{"formula": "Cs2Zn3ZrF12", "sg": "R-3m", "xc": "PET-OMat-S (machine-learned potential)", "lowest optical phonon at the zone centre (negative if imaginary) [cm⁻¹]": 28.21}